Computed values

compound; system; method; remark; result
amorphous InGaZnO4 of low density (4.75 g/cm³); nearest metal to an H on metal at an O vacancy holding one H (charge +1); HSE06 ΔSCF on r2SCAN geometries; "not checked against measurements; a learned potential made the glass"; 1-standard-deviation spread of the Zn 2p XPS chemical shift over the 4 sites at which that atom is zinc 0.26 eV
amorphous In-Zn-O with In:Zn = 1:2; nearest metal to an H on metal at interstitial H (charge -1); r2SCAN ΔSCF; "not checked against measurements; a learned potential made the glass; some sites may ionize in a larger cell; some sites aren't minima in HSE06; some sites include a lasting rearrangement of the glass; most sites probably have a lower form"; 1-standard-deviation spread of the Zn 2p XPS chemical shift over the 7 sites at which that atom is zinc 0.24 eV
amorphous indium gallium zinc oxide with an atomic ratio of In:Ga:Zn = 1:3:6; "metal with a share of the trapped electrons at an O vacancy holding one H (charge -1; with two electrons trapped on metals)"; HSE06 ΔSCF on r2SCAN geometries; "not checked against measurements; a learned potential made the glass; most sites may ionize in a larger cell; some sites include a lasting rearrangement of the glass; most sites are probably less stable than at charge +1"; 1-standard-deviation spread of the Zn 2p XPS chemical shift over the 9 sites at which that atom is zinc 0.35 eV
amorphous indium gallium zinc oxide with an atomic ratio of In:Ga:Zn = 1:4:1; random atom, defect-free; HSE06 ΔSCF on r2SCAN geometries; "not checked against measurements; a learned potential made the glass"; Zn 2p ΔBE spread (1σ over 4 sites) 0.30 eV
amorphous In-Ga-Zn oxide (In:Ga:Zn = 2:1:1); metal atom (of those within 4 Å) whose 1s level changes most at an O vacancy (charge +2); HSE06 ΔSCF on r2SCAN geometries; "not checked against measurements; a learned potential made the glass; some sites aren't minima in HSE06; most sites include a lasting rearrangement of the glass"; 1-standard-deviation spread of the Zn 2p XPS chemical shift over the 9 sites at which that atom is zinc 0.17 eV
amorphous In-Zn-O with In:Zn = 1:5; "nearest metal to an H on metal at an O vacancy holding one H (charge -1; with two electrons trapped on metals)"; r2SCAN ΔSCF; "not checked against measurements; a learned potential made the glass; most sites may ionize in a larger cell; most sites are probably less stable than at charge +1"; 1-standard-deviation spread of the Zn 2p XPS chemical shift over the 4 sites at which that atom is zinc 0.33 eV
amorphous In-Zn oxide (In:Zn = 1:1); "metal with a share of the trapped electrons at interstitial H (charge -1; with two electrons trapped on metals)"; HSE06 ΔSCF on r2SCAN geometries; "not checked against measurements; a learned potential made the glass; some sites may ionize in a larger cell; most sites include a lasting rearrangement of the glass; most sites are probably less stable than at charge +1"; 1-standard-deviation spread of the Zn 2p XPS chemical shift over the 6 sites at which that atom is zinc 0.23 eV
amorphous indium gallium zinc oxide with an atomic ratio of In:Ga:Zn = 2:1:3; metal atom (of those within 4 Å) whose 1s level changes most at an O vacancy (charge +2); r2SCAN ΔSCF; "not checked against measurements; a learned potential made the glass; some sites include a lasting rearrangement of the glass"; 1-standard-deviation spread of the Zn 2p XPS chemical shift over the 4 sites at which that atom is zinc 0.43 eV
amorphous indium gallium zinc oxide with an atomic ratio of In:Ga:Zn = 1:1:2; nearest metal to an H on metal at an O vacancy holding two H (charge +2); r2SCAN ΔSCF; "not checked against measurements; a learned potential made the glass; some sites include a lasting rearrangement of the glass"; 1-standard-deviation spread of the Zn 2p XPS chemical shift over the 4 sites at which that atom is zinc 0.26 eV